Formula & Symmetry & System & Theory & Result \\
\hline
BiVNbTi & I4/mmm & +1% biaxial strain in the (100) plane, other dimensions held & r2SCAN+SOC & calculated bandgap 0.00 eV \\
Ga3NP2 & Imm2 & +1.6% biaxial strain in the (001) plane & MS-PBEl & strain energy 4.118 meV/atom; ⟨σ_∥⟩ (tension positive) 2.221 GPa \\